With r2SCAN, we obtain for one H atom captured by the N monovacancy in Ta4N3 (I4/mmm) (most stable of the nonequivalent N vacancy sites, H neighboring 6 Ta) a shortest H-Ta distance of 2.07 Å and a distance of H from the nearest ideal N site (a vacated one) of 0.00 Å.